DFT results

Fe2Ni in Fd-3m; LDA; density of states within about 0.2 eV of the Fermi level 0.929 states/eV per atom; spin polarisation near the Fermi level -24.83 %; largest spin moment on one atom 2.047 μB
trigonal Hf₂TiN₃ in P3̄m1; TPSS; density of states within about 0.2 eV of the Fermi level 0.351 states/eV per atom
cubic BaCd₃O₄ in Pm3̄m; PBE; density of states within about 0.2 eV of the Fermi level 0.143 states/eV per atom
trigonal Pd₃CuSn₄ in P3̄m1; r2SCAN; density of states within about 0.2 eV of the Fermi level 0.366 states/eV per atom
tetragonal HfZr₂N₃ in I4/mmm, uniaxial strain ε = +1.6% along [001]; PBE; density of states within about 0.2 eV of the Fermi level 0.308 states/eV per atom
antiperovskite Mn₃ZnC; r2SCAN; density of states within about 0.2 eV of the Fermi level 0.470 states/eV per atom; spin polarisation near the Fermi level 2.96 %; largest spin moment on one atom 3.166 μB [experiment: ordered moment 1.6 μB (cubic, for Mn, ferromagnetic cubic phase, between 233 K and 380 K)]
RhO2 in P42/mnm; r2SCAN; density of states within about 0.2 eV of the Fermi level 0.589 states/eV per atom
ZrTaSi2 in Amm2, on the lattice of TiTaSi2; PBE; density of states within about 0.2 eV of the Fermi level 0.499 states/eV per atom; mean Fermi velocity 5.900 10⁵ m/s